First-principles data

| Crystal | Symmetry | System | Functional | Interatomic distance d_P–C from the defect P, averaged over 4 adjacent C atoms [angstrom] |
|---|---|---|---|---|
| 3C-SiC | F-43m | Al on Si's site next to P on Si's site, 3C polytype, charge 0, Cs symmetry | PBEsol at r2SCAN's lattice | 1.815 |